PET-OMAD-S (machine-learned potential) gives Ag4GeSiSb4 (space group Amm2) a formation energy per atom of 0.27 eV/atom.
PBE+D3(BJ) gives ZrTi$_3$N$_4$Cl$_4$ (space group Cmm2, No. 35) (remark: doubtful) an average electron effective mass of 0.43 m₀.
DFT-PBEsol predicts that CaCr$_4$O$_8$ (space group R$\bar{3}$m, No. 166) (at the lattice parameters of CaV$_4$O$_8$) has a largest on-site spin moment of 2.500 Bohr magnetons.
DFT-PBEsol predicts that FePtPd$_2$ (space group Fm$\bar{3}$m, No. 225) has a ρ$_{calc}$ of 13.37 g/cm^3, an average nearest-neighbor distance ⟨d$_{NN}$⟩ of 2.654 angstrom, a length of lattice vector a of 6.130 angstrom and a mean distance d$_{avg}$ of the 8 nearest atoms from the Pt site of 2.654 angstrom.
PET-OMat-S (machine-learned potential) predicts that TaRuN$_2$ (space group P6$_3$/mmc, No. 194) has a V/N of 10.4 A^3/atom.
PET-MAD-S 1.6 (machine-learned potential) predicts that In$_7$Sn (space group P$\bar{6}$m2, No. 187) (remark: without LO-TO splitting) has a highest optical phonon frequency at Γ of 112 1/cm.
revPBE predicts that CrMo7N8 (space group P3m1) has a DOS near E$_F$ (about ±0.4 eV) of 0.442 states/eV per atom.
TPSS predicts that Zn$_3$Ga$_2$O$_6$ (space group R3m, No. 160) (remark: doubtful: it includes the strain energy of another functional's geometry) has a formation energy per atom of -1.62 eV/atom.